{"compound": "Ruddlesden-Popper Sr2ZrO4", "space_group": "I4/mmm, tetragonal", "system": "P = 12 GPa", "method": "DFT (PBE)", "atomic volume [Å³ per atom]": 14.6}
{"compound": "tetragonal RbCdSb", "space_group": "P4/nmm, tetragonal", "method": "optB88-vdW", "atomic volume [Å³ per atom]": 34.4}
{"compound": "trigonal CoAgNi", "space_group": "P3m1, trigonal", "system": "uniaxial [0001] strain of -1.5%", "method": "MACE-MPA-0 (machine-learned potential)", "atomic volume [Å³ per atom]": 13.3}
{"compound": "orthorhombic In3AlN3Sb", "space_group": "Pmm2, orthorhombic", "method": "PET-OMAD-S (machine-learned potential)", "atomic volume [Å³ per atom]": 17.8}